Calculated properties

With r2SCAN meta-GGA, we obtain for Sr$_{2}$HgS$_{3}$ (space group No. 63) a calculated direct gap E$_{g}$^dir of 2.65 eV. Calculations on CsPbBiF$_{6}$ (space group No. 12) with HSE06 hybrid DFT yield a calculated direct gap E$_{g}$^dir of 5.42 eV. With r2SCAN meta-GGA, we obtain for TlMnCrCl$_{6}$ (space group No. 216) a calculated direct gap E$_{g}$^dir of 1.47 eV. Calculations on RaBaFe4O8 (space group P-4) with r²SCAN+U yield a calculated direct gap E$_{g}$^dir of 3.34 eV. Calculations on Cs2SrF4 (space group I4/mmm) with r²SCAN0 yield a calculated direct gap E$_{g}$^dir of 8.93 eV, a ρ of 4.30 g/cc and a decomposition energy (negative if stable) of 21 meV per atom. With r²SCAN+U, we obtain for Rb2KMnF6 (space group I4/mmm) a calculated direct gap E$_{g}$^dir of 1.75 eV. Calculations on LaBe$_{2}$H$_{7}$ (space group No. 7) with HSE06 hybrid DFT yield a calculated direct gap E$_{g}$^dir of 4.06 eV. With HSE06 hybrid DFT, we obtain for scandium selenite (Sc$_{2}$(SeO$_{3}$)$_{3}$) (space group No. 176) a calculated direct gap E$_{g}$^dir of 5.91 eV.